| Compound | Space group | Case | Theory | Remark | Result |
|---|---|---|---|---|---|
| SnSi3Se8 | C2 | - | revTPSS | doubtful: it includes the strain energy of another functional's geometry | formation energy -0.43 eV/atom |
| Nb3Sb | Pm-3n | +1% uniaxial strain along [001] | PET-OMat-S (machine-learned potential) | - | energy relative to the unstrained cell 0.840 meV/atom; uniaxial stress, positive in tension 1.462 GPa |